| formula | case | functional | remark | result |
|---|---|---|---|---|
| initially clean Mo(110) surface with Cl at a coverage of 3.6 × 10¹⁴ cm⁻² | recoil ejection of MoCl from the surface, kick along the outward normal to the group MoCl as a whole with ligands that it shared with its neighbours, which has 10 Mo-Mo and 2 Cl-Mo bonds to the surface and whose Mo lies 1.92 Å below the highest atom, 0.84 nm² cell at 0 K, one trajectory after a recoil of 9.604 eV | r²SCAN molecular dynamics | - | ΔE_pot at 146.63 fs 7.64 eV; ΔE_pot at 186.82 fs 7.84 eV; ΔE_pot at 235.14 fs 8.23 eV |
| bare Si(100), with buckled dimers (p(2×2)) | one impact of a neutral 75 eV Ar atom, incident along the normal, aimed at a point 0.1 Å from the middle of the widest gap between the top atoms, on a line that passes 2.00 Å from Si 1.4 Å below the top and 0.10 Å from Si 2.7 Å below the top, slab at 0 K, depths below the host's highest atom, negative above it | r²SCAN molecular dynamics | one trajectory, not a mean | ΔE_pot at 665.4 fs 10.55 eV |
| initially bare α-quartz SiO2(0001), closed by siloxane bridges, then modified (added HF: 3.5 per nm²) | recoil ejection of SiF(OH) from the surface, kick along the outward normal to the group SiF(OH) as a whole, which has 2 Si-O bonds to the surface and whose Si lies 2.08 Å below the highest atom, 1.44 nm² cell at 0 K, one trajectory after a recoil of 19.79 eV | r²SCAN molecular dynamics | - | ΔE_pot at 184.09 fs 14.26 eV |
| monolayer graphene in vacuum | one impact of a neutral 50 eV Ar atom, incident along the normal, on a line that passes 1.10 Å from C at the top and 1.11 Å from C at the top, slab at 0 K, depths below the host's highest atom, negative above it | r²SCAN molecular dynamics | one trajectory, not a mean | ΔE_pot at 396.9 fs 21.37 eV |